Simulation summary

Calculations on Ti2Mn4Al3 in P-3m1 with r2SCAN yield a net moment of 0.00 μB/atom.

Calculations on FeRh6In3 in P2_1/m with r2SCAN yield a net moment of 0.00 μB/atom.

With r2SCAN, we obtain for CeTa2Ru3 in P4/mmm a net moment of 0.00 μB/atom.

Calculations on Y3Ag3Ga8 in Immm with r2SCAN yield a net moment of 0.00 μB/atom.

With r2SCAN, we obtain for ZnIn2PbP4 in I-42m a net moment of 0.00 μB/atom.

Calculations on tetragonal barium tungstate with HSE06 yield a net moment of 0.00 μB/atom.

Calculations on HfZrZnN in Cmcm with r2SCAN yield a net moment of 0.00 μB/atom.

With r2SCAN, we obtain for Hf3V2Ge3 in P6_3/mcm a net moment of 0.00 μB/atom.